Computed values

V_O defect in the interface region of HfSiO4 on Si(001), 2.7 Å into the amorphous HfSiO4 from interface 1, the upper (001) face of Si against HfSiO4, total charge +1, reaction: H in the O vacancy → the vacancy + H on a nearby anion by HSE06 + transition-state theory with a kT/h prefactor (remark: one path at one site in one model; not checked against measurements) => log10 of the zero-point-corrected forward rate per second (at 125 °C) -9.7, log10 of the zero-point-corrected forward rate per second (at 400 °C) -0.2
regular Si-O bond near the interface of SiO2 on relaxed Si0.25Ge0.75(001), 2.1 Å into the amorphous SiO2 from interface 1, total charge 0, reaction: among the atoms of Si-O + H2, a step that breaks Si-O and H-H and forms Si-H and O-H by HSE06 + transition-state theory with a kT/h prefactor (remark: one path at one site in one model; a more direct path may be much lower; not checked against measurements) => log10 of the zero-point-corrected forward rate per second (at 125 °C) -26.6, log10 of the zero-point-corrected forward rate per second (at 400 °C) -10.2, log10 of the zero-point-corrected reverse rate per second (at 125 °C) -1.3, log10 of the zero-point-corrected reverse rate per second (at 400 °C) 4.7
V_O defect in the interface region of Al2SiO5 on GaN(0001), 0.8 Å into the amorphous Al2SiO5 from interface 1, the Ga face, (0001), of GaN against Al2SiO5, total charge +2, reaction: H in the O vacancy + H on a nearby anion → the vacancy + H2 by HSE06 + transition-state theory with a kT/h prefactor (remark: one path at one site in one model; the reactants have a lower arrangement; not checked against measurements) => log10 of the zero-point-corrected forward rate per second (at 125 °C) -3.1, log10 of the zero-point-corrected forward rate per second (at 400 °C) 3.7
regular Hf-O bond near the interface of the (100) face of orthorhombic HfO2 on amorphous SiO2, 0.6 Å into the orthorhombic HfO2 from interface 1, total charge 0, reaction: Hf-O + H2O → Hf-OH + H-O by HSE06 + transition-state theory with a kT/h prefactor (remark: one path at one site in one model; a route with other bond changes is lower; not checked against measurements) => log10 of the zero-point-corrected forward rate per second (at 125 °C) 0.6, log10 of the zero-point-corrected forward rate per second (at 400 °C) 5.9, log10 of the zero-point-corrected reverse rate per second (at 125 °C) 2.4, log10 of the zero-point-corrected reverse rate per second (at 400 °C) 6.9
a Ge dangling bond (backed by three Ge) near the interface of HfO2 on Ge(001), 0.7 Å into the Ge from interface 2, the lower (001) face of Ge against HfO2, total charge -1, reaction: Ge-H + H in a bond of the channel → bare Ge + H2 by HISS + transition-state theory with a kT/h prefactor (remark: one path at one site in one model; the bonds that change differ from those named; not checked against measurements) => log10 of the zero-point-corrected forward rate per second (at 125 °C) 1.5, log10 of the zero-point-corrected forward rate per second (at 400 °C) 6.4, log10 of the zero-point-corrected reverse rate per second (at 125 °C) -8.4, log10 of the zero-point-corrected reverse rate per second (at 400 °C) 0.6
near-interface Si dangling bond (back bonds: 2 Si, 1 O) in SiO2 on Si(001), 1.2 Å into the Si from interface 1, total charge +1, reaction: Si-H + H on an anion → bare Si + H2 by HISS + transition-state theory with a kT/h prefactor (remark: one path at one site in one model; the reactants have a lower arrangement; the same calculation in HSE06 missed its lab check) => log10 of the zero-point-corrected forward rate per second (at 125 °C) 1.6, log10 of the zero-point-corrected forward rate per second (at 400 °C) 6.5
Si dangling bond (three C back bonds) near the interface of SiO2 with the polar faces of 4H-SiC, 0.8 Å into the 4H-SiC from interface 1, the Si face, (0001), of 4H-SiC against SiO2, total charge 0, reaction: Si-H → bare Si + H on a nearby anion by RPBE + transition-state theory with a kT/h prefactor (remark: one path at one site in one model; the same calculation in HSE06 missed its lab check) => log10 of the zero-point-corrected forward rate per second (at 125 °C) -21.7, log10 of the zero-point-corrected forward rate per second (at 400 °C) -7.3
V_O defect in the interface region of GeO2 on Ge(001), 2.1 Å into the amorphous GeO2 from interface 1, total charge +1, reaction: Ge-H-Ge → Ge-Ge + H on a nearby anion by HISS + transition-state theory with a kT/h prefactor (remark: one path at one site in one model; not checked against measurements) => log10 of the zero-point-corrected forward rate per second (at 125 °C) -6.1, log10 of the zero-point-corrected forward rate per second (at 400 °C) 1.9